- AlAsIn2P2 [#139]: BEEF-vdW ΔH_f -0.02 eV per atom
- In5Pt2Zr [#139]: PET-OMat-S (machine-learned potential) ΔH_f -0.32 eV per atom
- Al2N2TaTi3 [#164], P-3m1 site ordering, fraction of unlike pairs = 0%: r2SCAN ΔH_f -1.18 eV per atom
- Ga5Al3N4Sb4 [R3m]: optB88-vdW (remark: doubtful: it includes the strain energy of another functional's geometry) ΔH_f -0.31 eV per atom
- NbNi8 [I4/mmm]: PBEsol ΔH_f -0.14 eV per atom
- AlInN8Sc6 [#12]: PET-OMat-S+D3(BJ) (machine-learned potential) ΔH_f -1.70 eV per atom
- AsN3Pt2 [#4]: LDA (remark: doubtful: it includes the strain energy of another functional's geometry) ΔH_f 0.05 eV per atom
- Al2In2S3Se [#12], C2/m site ordering, fraction of unlike pairs = 40%: r2SCAN ΔH_f -0.92 eV per atom
- BiZr [#198]: HSE06 ΔH_f -0.52 eV per atom
- La2InTe [R-3m]: r2SCAN ΔH_f -1.18 eV per atom
- BCTaW2 [#26]: PBEsol ΔH_f -0.03 eV per atom
- Ba2CsP2Rb [#115]: MS-B86bl ΔH_f -0.60 eV per atom
- CGe3Si2Sn2 [#35]: SCAN (remark: doubtful: it includes the strain energy of another functional's geometry) ΔH_f 0.35 eV per atom
- Ge2PbSnTi4 [#10]: HSE06 ΔH_f -0.27 eV per atom
- K3NbO2SSe [#35]: PBEsol ΔH_f -1.73 eV per atom
- Ca2IrNbO6 [#225]: PBEsol ΔH_f -2.35 eV per atom